{"formula": "SnPbK₂GeSe₄", "sg": "No. 8", "xc": "r²SCAN", "energy of mixing from K2PbSn2Se4 and K2PbGe2Se4 in the C2/m structure [meV/atom]": -3.142}